Simulation summary

| Crystal | Symmetry | Case | Method | Result |
|---|---|---|---|---|
| AlNb3 | Pm-3n | aluminum atoms randomly occupying niobium lattice sites, defect-to-lattice-site ratio 6.2:100, corresponding to 8% of the niobium positions | DFT-PBEsol | typical spacing from one aluminum atom to the closest other aluminum atom 2.91 angstrom; typical interatomic distance from aluminum to the closest niobium atom 2.84 angstrom; typical spacing from one niobium atom to the closest other niobium atom 2.55 angstrom |
| AlNi3 | Pm-3m | nickel atoms randomly occupying aluminum lattice sites, defect site fraction 5.8/100 overall, 23% on Al sites, spin-polarized with FM initial guess | DFT-PBEsol | typical spacing from one aluminum atom to the closest other aluminum atom 3.49 angstrom; typical interatomic distance from aluminum to the closest nickel atom 2.47 angstrom; typical spacing from one nickel atom to the closest other nickel atom 2.45 angstrom |